rSCAN predicts that rock salt strontium selenide (No. 225) has a calculated E_gap of 2.59 eV. In experiments on it, the optical gap is 3.73 eV (NaCl type, 300 K, absorption edge). PBE+D3(BJ) gives a 2D slab of ordered In0.75Ga0.25Te0.5Se0.5 (No. 8) (number of layers: 2) (remark: doubtful) an E_vac − E_VBM of 5.29 eV. AM05 gives In3PSbAs (No. 25) (remark: doubtful: it includes the strain energy of another functional's geometry) an E_mix (ref. In3PAs2 and In3PSb2, both Pmm2) of 2.820 meV atom⁻¹. HSE06 hybrid DFT gives the neutral As_Sb defect in ordered Ga0.5Al0.5As0.5Sb0.5 (No. 156) (calculated in a cell of 36 atoms) a calculated largest E_g near the Fermi energy of 1.191 eV and a calculated energy gap between occupied and unoccupied states of 1.191 eV. DFT (PBEsol) predicts that the neutral v_Ga defect in Li3Ga2 (No. 166) (calculated in a cell of 35 atoms) has an average displacement of first-nearest-neighbor atoms away from the defect site of -0.154 Å and a maximum change in position of a host atom of 2.219 Å. optB88-vdW gives a 2D slab of SnBiSbTe4 (No. 160) (1-layer-thick film) an E_vac − E_VBM of 5.31 eV. DFT (PBE) gives the (11-20) molybdenum phosphide surface (No. 194) (12.9 Å thick) an E_surf of 1.68 J/m². DFT (PBEsol) predicts that the (101) beta-elemental mercury surface (No. 139) (12.5 Å thick) has an electron work function of 4.54 eV. When Hg (solid, R-3m) is measured, the work function is 4.43 eV (polycrystal, 173 K). PET-OMat-S (machine-learned potential) gives the Cl_C defect in zirconium carbosulfide MAX phase (No. 194) (1 in every 8 substituted) a substitution energy E_sub of 1.97 eV. DFT (PBEsol) gives the (001) surface of RbLiF2 (C2/c) (11.6 Å film) an E_vac − E_VBM of 6.06 eV. HSE06@PBE gives a sheet of Sb2S3 (R-3m) (1 layer) a conduction band minimum below the vacuum level of 4.87 eV. PBE+D3(BJ) gives the (11-20) ordered InP0.5Sb0.5 surface (No. 160) (8.8 Å thick) a conduction band minimum below the vacuum level of 3.87 eV.